We ran r²SCAN+rVV10 on KTl3In2Br6 [#12] and found that its Bader partial charge averaged over K sites is 0.84 e, its Bader partial charge averaged over Tl sites is 0.67 e, its Bader partial charge averaged over In sites is 0.72 e and its Bader partial charge averaged over Br sites is -0.71 e.